First-principles data

According to r2SCAN, ReGa4 (space group Im-3m, no. 229) has a volume of 19.0 Å³ per atom.
At the r2SCAN level, MnFe2Se4 (space group P222, no. 16) shows a volume of 26.0 Å³ per atom.
According to r2SCAN+rVV10, Tl2Cd3(CN2)4 (space group C2/m, no. 12) has a volume of 15.3 Å³ per atom.
At the HSEsol level, NaYSn2Se4 (space group C2/m, no. 12) shows a volume of 26.9 Å³ per atom.